We ran r2SCAN+D3(BJ) on BiSbSeTe2 (space group P2/m) and found that its calculated minimum direct energy gap is 0.345 eV.
When SrNiCuZn (space group R3m) is calculated with SCAN, the volume per atom is 20 Å^3/atom.
We ran PBEsol on Bi2PS (space group R-3m) and found that its E_f is -0.1 eV atom⁻¹.
When Cu4ZrTe4 (space group I-42m) is calculated with HSE06, the calculated minimum direct energy gap is 2.255 eV.
We ran PBEsol on Sn7C (space group Pm) (+5.4% shear strain between [001] and [010]) and found that its lowest zone-center optical phonon frequency (negative if imaginary) is 18.16 cm-1.
When manganese metasilicate (space group R-3) (-0.8% (0001) biaxial strain) is calculated with HISS (remark: without LO-TO splitting), the maximum zone-center phonon frequency (no LO-TO splitting) is 839 cm-1.
We ran HSE06 on WMoRhPt (space group Pmmm) and found that its E_f is -0.3 eV atom⁻¹.
When BaSrAgGe (space group R3m) is calculated with PBEsol, the E_f is -0.4 eV atom⁻¹.
When ordered Ga0.5Al0.5Sb (space group R3m) is calculated with PET-OMAD-S (machine-learned potential), the isotropic shear modulus μ (Hill approximation) is 27.73 GPa, the VRH Young's modulus is 69.76 GPa, the total-energy difference E − E_P-4m2 is -0.54 meV per atom, the Poisson's ratio νH in the Hill approximation is 0.258, the empirically predicted hardness HV is 4.187 GPa and the polycrystalline P-wave velocity is 4.165 km s⁻¹. Experimentally, Ga0.5Al0.5Sb (alloy, F-43m) has a Knoop hardness of 335 kgf/mm² (polycrystal).
We ran HSE06 on NaCl-type scandium monoselenide (+1.5% biaxial (110) strain at constant perpendicular cell length) (remark: without LO-TO splitting) and found that its maximum zone-center phonon frequency (no LO-TO splitting) is 237 cm-1.
We ran optB88-vdW on MgZrCo (space group Cmcm) (at 9 GPa) and found that its volume per atom is 17 Å^3/atom.
When A-lanthanum oxide (-3% [11-20] uniaxial strain) is calculated with PBEsol, the lowest zone-center optical phonon frequency (negative if imaginary) is 102.2 cm-1, the orientationally averaged electronic relative permittivity εr,∞ is 4.874 and the static refractive index n(0) averaged over directions is 2.208. Measurements on unstrained La2O3 (P-3m1) find an electronic permittivity of 4 (from refractive index squared) and a refractive index of 2.03 (at 589 nm).
When Hf3TaIn8 (space group I4/mmm) is calculated with PBEsol, the E_f is -0.1 eV atom⁻¹.
When Cs2NaIrCl6 (space group P-3m1) is calculated with evGW0@r2SCAN, the calculated minimum direct energy gap is 5.269 eV.
When Heusler ScCo2Sn is calculated with PBEsol+DMFT, the calculated band gap is 0.0 eV.
We ran MACE-MPA-0 (machine-learned potential) on ordered Zr0.75Hf0.25Si (space group Pm) and found that its isotropic shear modulus μ (Hill approximation) is 103.1 GPa, its VRH Young's modulus is 251.3 GPa, its Poisson's ratio νH in the Hill approximation is 0.219, its polycrystalline P-wave velocity is 6.534 km s⁻¹, its polycrystalline transverse sound velocity is 3.918 km s⁻¹ and its Debye temperature from elastic constants is 497.5 K.
We ran PET-MAD-S 1.6 (machine-learned potential) on Hf4Si2CN (space group P-3m1) and found that its isotropic shear modulus μ (Hill approximation) is 88.58 GPa, its VRH Young's modulus is 220.4 GPa, its elastic constant C11 is 242.2 GPa, its elastic constant C12 is 86.92 GPa, its elastic constant C13 is 107.6 GPa and its elastic constant C33 is 205.6 GPa.
We ran AM05 on B4AlSb3As2 (space group Imm2) (under uniaxial strain of +2.25% in the [001] direction, other dimensions fixed) and found that its D(E) averaged from about 0.2 eV below to about 0.2 eV above EF is 0.084 states/eV per atom.
We ran HSE06 on In4GaP4As (space group Imm2) and found that its calculated minimum direct energy gap is 1.228 eV.
When Ga2STe2 (space group Imm2) is calculated with HSE12, the calculated band gap is 2.6 eV.
We ran PET-OMAD-S (machine-learned potential) on Sc2AsSe (space group Pmmn) and found that its E_f is -1.6 eV atom⁻¹.
We ran AM05 on ZrTiBSe (space group R3m) and found that its E_f is -1.0 eV atom⁻¹.
When In3SbP3As (space group Amm2) (using the In3GaP3As cell parameters) is calculated with HISS+SOC, the D(E) averaged from about 0.2 eV below to about 0.2 eV above EF is 0.242 states/eV per atom.
We ran r²SCAN on LaCo2Sn2B (space group P4/mmm) (remark: without LO-TO splitting) and found that its maximum zone-center phonon frequency (no LO-TO splitting) is 474 cm-1.